Calculated properties

At the r2SCAN meta-GGA level, an O atom (bonded to 3 In and 1 Ga; 2.67 Å from the defect) at interstitial H (charge -1; as a hydroxyl; nearest metals In at 2.6 Å, Zn at 2.6 Å, In at 2.6 Å, In at 2.6 Å and Zn at 2.7 Å) in amorphous In-Ga-Zn oxide (In:Ga:Zn = 2:1:1) (remark: such values missed their lab check; a learned potential made the glass; it may ionize in a larger cell; metals trap two of the electrons, and in HSE06 such forms are almost never as stable as charge +1) shows a C_Q (e²qQ/h) of ¹⁷O of 3.16 MHz and a η (EFG) of 0.34.
According to r2SCAN meta-GGA, an O atom (bonded to 2 Ga and 2 Zn; 3.12 Å from the defect) at an O vacancy holding one H (charge +1; as H on metal; the missing O was bonded to 1 In and 3 Ga; nearest metals Ga at 1.6 Å, Ga at 2.3 Å, In at 2.4 Å, Ga at 2.5 Å and Ga at 3.1 Å) in a-InGaZnO (In:Ga:Zn = 1:3:2) (remark: such values missed their lab check; a learned potential made the glass) has a C_Q (e²qQ/h) of ¹⁷O of 3.87 MHz and a η (EFG) of 0.26.
At the r2SCAN meta-GGA level, an O atom (bonded to 2 In and 1 Ga; 3.79 Å from the defect) at interstitial H (charge +1; as a hydroxyl; nearest metals Ga at 2.3 Å, In at 2.5 Å, In at 2.5 Å, Ga at 2.7 Å and Ga at 2.9 Å) in amorphous In-Ga-O with In:Ga = 1:2 (remark: such values missed their lab check; a learned potential made the glass) shows a C_Q (e²qQ/h) of ¹⁷O of 6.03 MHz and a η (EFG) of 0.40.
According to r2SCAN meta-GGA, an O atom (bonded to 1 In, 1 Ga and 2 Zn; 2.78 Å from the defect) at an O vacancy holding one H (charge -1; as H on metal; the missing O was bonded to 1 Ga and 3 Zn; nearest metals Zn at 2.0 Å, Ga at 2.2 Å, Zn at 2.5 Å, Zn at 2.5 Å and Zn at 2.7 Å) in a-InGaZnO4 (low density, 5.53 g/cc) (remark: such values missed their lab check; a learned potential made the glass; it may ionize in a larger cell; metals trap two of the electrons, and in HSE06 such forms are almost never as stable as charge +1) has a C_Q (e²qQ/h) of ¹⁷O of 3.76 MHz and a η (EFG) of 0.73.